DFT results

According to WC, rhombohedral Cd2Zn3S2Te3 (No. 160) has a calculated gap between filled and empty levels of 0.016 eV.